Simulation summary

compound	space group	functional	result
Fe2Ac3LiO9	P-3m1, trigonal	r2SCAN+U	nearest neighbours (Fe–O) 1.87 Å; nearest neighbours (Li–O) 2.04 Å; nearest neighbours (Ac–O) 2.74 Å
Sn2Ti	Fddd, orthorhombic	DFT-r2SCAN	nearest neighbours (Ti–Ti) 2.84 Å; nearest neighbours (Ti–Sn) 2.87 Å
AlInAu2Te4	I-4, tetragonal	r2SCAN+rVV10	nearest neighbours (Al–Te) 2.64 Å; nearest neighbours (Au–Te) 2.72 Å; nearest neighbours (In–Te) 2.81 Å
MnBiSe2Br	Pnma, orthorhombic	r2SCAN+rVV10	nearest neighbours (Mn–Se) 2.63 Å; nearest neighbours (Mn–Br) 2.68 Å; nearest neighbours (Bi–Se) 2.72 Å
Ni2Sc3Si2	Pbcm, orthorhombic	DFT-r2SCAN	nearest neighbours (Ni–Si) 2.31 Å; nearest neighbours (Sc–Ni) 2.66 Å; nearest neighbours (Sc–Si) 2.74 Å
Sr3Fe2N4	Pnna	DFT-r2SCAN	nearest neighbours (Fe–N) 1.91 Å; nearest neighbours (Sr–N) 2.48 Å
Mn2PuSi2	I4/mmm, tetragonal	DFT-r2SCAN	nearest neighbours (Si–Si) 2.37 Å; nearest neighbours (Mn–Si) 2.47 Å; nearest neighbours (Pu–Si) 3.08 Å
PtPd8Sb2	C2/m, monoclinic	DFT-r2SCAN	nearest neighbours (Pd–Sb) 2.62 Å; nearest neighbours (Pd–Pt) 2.73 Å
K7O2BrCl2	I4/mmm, tetragonal	r2SCAN+rVV10	nearest neighbours (K–O) 2.49 Å; nearest neighbours (K–Cl) 3.12 Å; nearest neighbours (K–Br) 3.60 Å
Sc4YAs5	Immm, orthorhombic	DFT-r2SCAN	nearest neighbours (Sc–As) 2.73 Å; nearest neighbours (Y–As) 2.78 Å
Ca2Pd4CuAs3	P-4m2	DFT-r2SCAN	nearest neighbours (Pd–As) 2.41 Å; nearest neighbours (Pd–Cu) 2.49 Å; nearest neighbours (Ca–As) 3.24 Å
Ag3TeS3	P21/m	DFT-r2SCAN	nearest neighbours (Ag–S) 2.44 Å; nearest neighbours (Te–S) 2.48 Å
VTaBaO6	P3, trigonal	DFT-r2SCAN	nearest neighbours (V–O) 1.76 Å; nearest neighbours (Ta–O) 1.89 Å; nearest neighbours (Ba–O) 2.67 Å
FeNi12Rh5	Cmmm	DFT-r2SCAN	nearest neighbours (Ni–Ni) 2.46 Å; nearest neighbours (Fe–Rh) 2.51 Å; nearest neighbours (Ni–Rh) 2.53 Å
Pb2InI5	I4/mcm	r2SCAN+rVV10	nearest neighbours (Pb–I) 3.14 Å; nearest neighbours (In–I) 3.72 Å
C18H15Cl2NO3	P-1	r2SCAN+rVV10	nearest neighbours (C–H) 1.08 Å; nearest neighbours (C–N) 1.15 Å; nearest neighbours (C–O) 1.21 Å; nearest neighbours (C–C) 1.34 Å; nearest neighbours (C–Cl) 1.74 Å
Ce5SmN6	C2/m	DFT-r2SCAN	nearest neighbours (Ce–N) 2.52 Å; nearest neighbours (Sm–N) 2.55 Å
ZnMgSr4	P4/mmm, tetragonal	DFT-r2SCAN	nearest neighbours (Sr–Zn) 3.41 Å; nearest neighbours (Sr–Mg) 3.59 Å
Cu2Zr	Cmcm, orthorhombic	DFT-r2SCAN	nearest neighbours (Cu–Cu) 2.60 Å; nearest neighbours (Zr–Cu) 2.70 Å
CuCe2KS5	I4/mcm, tetragonal	DFT-r2SCAN	nearest neighbours (Cu–S) 2.27 Å; nearest neighbours (Ce–S) 2.70 Å; nearest neighbours (K–S) 3.34 Å
Rb4EuBr6	R-3c	r2SCAN+rVV10	nearest neighbours (Eu–Br) 2.99 Å; nearest neighbours (Rb–Br) 3.39 Å
C4H4N8O2	P21/c, monoclinic	r2SCAN+rVV10	nearest neighbours (H–N) 1.02 Å; nearest neighbours (C–H) 1.08 Å; nearest neighbours (C–O) 1.22 Å; nearest neighbours (N–N) 1.25 Å; nearest neighbours (C–N) 1.29 Å
KO2 (potassium dioxide)	Immm, orthorhombic	DFT-r2SCAN	nearest neighbours (O–O) 1.33 Å; nearest neighbours (K–O) 2.69 Å
Sn2BaF6	C2/c, monoclinic	DFT-r2SCAN	nearest neighbours (Sn–F) 2.05 Å; nearest neighbours (Ba–F) 2.69 Å